Simulation summary

| Crystal | Space group | Functional | Computed E$_{g}$^dir [eV] |
|---|---|---|---|
| Zn$_{4}$SnSiO$_{8}$ | C2/m | HSE06@PBE | 3.300 |